r2SCAN meta-GGA gives Hf₂Co₂Pd in P4/mbm a density of states at the Fermi energy of 0.57 per eV per atom.

r2SCAN+U predicts that BaLa₃Mn₄O₁₂ in Im-3m has a density of states at the Fermi energy of 0.079 per eV per atom.

r2SCAN meta-GGA gives Ta₄MoFe in P4/mmm a density of states at the Fermi energy of 0.57 per eV per atom.

r2SCAN meta-GGA predicts that Mg5Pd3Zn in P63/mcm has a density of states at the Fermi energy of 0.38 per eV per atom.

r2SCAN meta-GGA gives Ru2PdZn9 in P4/mmm a density of states at the Fermi energy of 0.50 per eV per atom.

r2SCAN meta-GGA predicts that La₄CuN in Pmmn has a density of states at the Fermi energy of 0.88 per eV per atom.

r2SCAN+rVV10 predicts that Ta₂NiSe₇ in C2/m has a density of states at the Fermi energy of 0.12 per eV per atom.

r2SCAN meta-GGA predicts that MgNi6Zn6 in Immm has a density of states at the Fermi energy of 0.50 per eV per atom.

r2SCAN meta-GGA gives YNiPd in Imma a density of states at the Fermi energy of 0.46 per eV per atom.

r2SCAN meta-GGA predicts that Mn₂Al₃Si₂ in Cm has a density of states at the Fermi energy of 0.28 per eV per atom.

r2SCAN meta-GGA gives SbP2O6 in Cmcm a density of states at the Fermi energy of 0.051 per eV per atom.

r2SCAN meta-GGA predicts that Ta₂VMn in P4/mmm has a density of states at the Fermi energy of 0.99 per eV per atom.

r2SCAN meta-GGA gives Ti₆O in Cmmm a density of states at the Fermi energy of 0.70 per eV per atom.

r2SCAN meta-GGA gives YPd₁₄Sb in P4/mmm a density of states at the Fermi energy of 0.99 per eV per atom.

r2SCAN meta-GGA predicts that ScHf3Ni4 in Pm has a density of states at the Fermi energy of 0.66 per eV per atom.

r2SCAN meta-GGA predicts that ScHfMo₄ in F-43m has a density of states at the Fermi energy of 0.72 per eV per atom.

r2SCAN meta-GGA gives CaHf₄Rh₅ in P4/mmm a density of states at the Fermi energy of 0.62 per eV per atom.

r2SCAN meta-GGA gives A15 V₃Sb in Pm-3n a density of states at the Fermi energy of 0.42 per eV per atom.

r2SCAN meta-GGA predicts that SrIr₂Ga₂B in P4/mmm has a density of states at the Fermi energy of 0.48 per eV per atom.

r2SCAN meta-GGA gives SrMg₉Ir₂ in I4₁/amd a density of states at the Fermi energy of 0.41 per eV per atom.

r2SCAN meta-GGA gives Pt₁₂Si₅ in I4/m a density of states at the Fermi energy of 0.35 per eV per atom.

r2SCAN meta-GGA predicts that Fe₆Ni₅Rh in Cmmm has a density of states at the Fermi energy of 0.70 per eV per atom.

r2SCAN meta-GGA predicts that Mo₂Al₁₃ in P-1 has a density of states at the Fermi energy of 0.24 per eV per atom.

r2SCAN meta-GGA predicts that Pd₃Pt₄Ag₂ in P3m1 has a density of states at the Fermi energy of 1.02 per eV per atom.

r2SCAN meta-GGA predicts that Ti₄Nb₂Ge₃C₃ in C2/c has a density of states at the Fermi energy of 0.41 per eV per atom.

r2SCAN meta-GGA predicts that YZr₂P₃ in Immm has a density of states at the Fermi energy of 0.34 per eV per atom.

r2SCAN meta-GGA predicts that YPdIn₄ in Cmcm has a density of states at the Fermi energy of 0.26 per eV per atom.

r2SCAN+rVV10 gives Ag₄Te₃Se₂ in C2/m a density of states at the Fermi energy of 0.25 per eV per atom.

r2SCAN meta-GGA gives Ca₂AgGa₁₂ in P4/nbm a density of states at the Fermi energy of 0.22 per eV per atom.

r2SCAN meta-GGA predicts that Mg3Ir4Al7 in C2/m has a density of states at the Fermi energy of 0.31 per eV per atom.

r2SCAN meta-GGA predicts that Cu3SbS4 in P-43m has a density of states at the Fermi energy of 0.21 per eV per atom.

r2SCAN meta-GGA predicts that La2Sn3 in P-1 has a density of states at the Fermi energy of 0.43 per eV per atom.